DFT results

[r2SCAN] Ta2Ru3 in I4/mmm (remark: the magnetic order is undecided): largest atomic moment = 0.26 μB, magnetisation = 0.07 T, size of the spin polarisation at Fermi level = 44 %, lead of parallel spins over the best other order = 1 meV per magnetic atom
[r2SCAN] Dy13Tl2 in C2/m (remark: 4f moments left out; the magnetic order is undecided): largest atomic moment = 0.12 μB, magnetisation = 0.00 T, size of the spin polarisation at Fermi level = 11 %, lead of parallel spins over the best other order = 1 meV per magnetic atom
[r2SCANh] LiCa7Si8Te8O48 in P1: largest atomic moment = 0.72 μB, magnetisation = 0.01 T
[r2SCAN] MnBO3 in C2/c: largest atomic moment = 3.27 μB, magnetisation = 0.00 T, lead of parallel spins over the best other order = -2 meV per magnetic atom
[r2SCAN+rVV10] Gd3MgO in Pm-3m: largest atomic moment = 7.07 μB, magnetisation = 0.00 T, size of the spin polarisation at Fermi level = 0.00 %, lead of parallel spins over the best other order = -16 meV per magnetic atom
[r2SCAN+U+rVV10] Cr5(PO4)4 in P-1 (remark: the magnetic order is undecided): largest atomic moment = 3.08 μB, magnetisation = 0.16 T, lead of parallel spins over the best other order = -10 meV per magnetic atom
[r2SCAN] CaNi4O8 in R-3m: largest atomic moment = 1.66 μB, magnetisation = 0.00 T, lead of parallel spins over the best other order = -5 meV per magnetic atom
[r2SCAN] Ni2MnTe3 in P6_3/mmc: largest atomic moment = 4.22 μB, magnetisation = 0.00 T, size of the spin polarisation at Fermi level = 0.00 %, lead of parallel spins over the best other order = -44 meV per magnetic atom
[r2SCAN] CeRhGa in Pnma (remark: the magnetic order is undecided): largest atomic moment = 0.82 μB, magnetisation = 0.18 T, size of the spin polarisation at Fermi level = 55 %, lead of parallel spins over the best other order = 2 meV per magnetic atom
[r2SCAN] ordered TaTe0.5S1.5 in P3m1 (remark: the magnetic order is undecided): largest atomic moment = 0.31 μB, magnetisation = 0.12 T, size of the spin polarisation at Fermi level = 54 %, lead of parallel spins over the best other order = 0.0 meV per magnetic atom
[r2SCAN] ScHf15Ti16Al16 in P-3m1 (remark: the magnetic order is undecided): largest atomic moment = 0.51 μB, magnetisation = 0.00 T, size of the spin polarisation at Fermi level = 0.00 %, lead of parallel spins over the best other order = -2 meV per magnetic atom
[r2SCAN+U] VMo31O48 in R3: largest atomic moment = 1.70 μB, magnetisation = 0.01 T, lead of parallel spins over the best other order = -199 meV per magnetic atom
[r2SCAN] TiNb2O6 in P321: largest atomic moment = 0.57 μB, magnetisation = 0.23 T, size of the spin polarisation at Fermi level = 98 %
[r2SCAN] Rb2MnAs2 in Ibam (remark: the magnetic order is undecided): largest atomic moment = 3.42 μB, magnetisation = 0.21 T, size of the spin polarisation at Fermi level = 100 %, lead of parallel spins over the best other order = 3 meV per magnetic atom
[r2SCAN] MnFeAl in P4/nmm: largest atomic moment = 3.55 μB, magnetisation = 0.00 T, size of the spin polarisation at Fermi level = 0.00 %, lead of parallel spins over the best other order = -5 meV per magnetic atom
[r2SCAN0] Mg31MnO32 in Pm-3m (remark: the magnetic order is undecided): largest atomic moment = 4.24 μB, magnetisation = 0.10 T
[r2SCAN+U] RbMn4Se8 in R-3m (remark: the magnetic order is undecided): largest atomic moment = 3.95 μB, magnetisation = 0.38 T, size of the spin polarisation at Fermi level = 100 %, lead of parallel spins over the best other order = 0.0 meV per magnetic atom
[r2SCAN] La4WSi5O18 in Pm: largest atomic moment = 0.75 μB, magnetisation = 0.06 T
[r2SCAN+rVV10] MnAlCl6 in C2 (remark: the magnetic order is undecided): largest atomic moment = 3.61 μB, magnetisation = 0.26 T, lead of parallel spins over the best other order = 0.0 meV per magnetic atom
[r2SCAN] tetragonal Ruddlesden–Popper Ca3Mn2O7: largest atomic moment = 2.36 μB, magnetisation = 0.00 T, lead of parallel spins over the best other order = -89 meV per magnetic atom
[r2SCAN] alpha″-Fe8N: largest atomic moment = 3.02 μB, magnetisation = 2.43 T, size of the spin polarisation at Fermi level = 39 % [observed: ordered moment = 2.8 μB (α'', powder, for Fe, 298 K, average over Fe sites, approximate, neutron diffraction), saturation magnetisation = 2.41 T (298 K)]
[r2SCAN] ScCrTeO6 in P321 (remark: the magnetic order is undecided): largest atomic moment = 2.42 μB, magnetisation = 0.12 T, lead of parallel spins over the best other order = -5 meV per magnetic atom
[r2SCAN] Cr3B4 in Immm: largest atomic moment = 1.48 μB, magnetisation = 0.00 T, size of the spin polarisation at Fermi level = 0.00 %, lead of parallel spins over the best other order = -28 meV per magnetic atom
[r2SCAN+U] double perovskite La2FeCrO6 in P2_1/c: largest atomic moment = 3.97 μB, magnetisation = 0.19 T, lead of parallel spins over the best other order = -24 meV per magnetic atom